First-principles data

CH3CH2OH(ads) on Br-precovered Mo(110) with an Br areal density of 5.3 × 10^14 cm⁻², 1.12 nm² cell by rev-vdW-DF2 (remark: the layer rearranges into a higher form than its reference, and a lower one may exist) -> shortest bond from adsorbate O to surface Mo 2.22 Å, C-H bond length within the adsorbate 1.10 Å, C-C bond length within the adsorbate 1.51 Å, C-O bond length within the adsorbate 1.46 Å, O-H bond length within the adsorbate 0.98 Å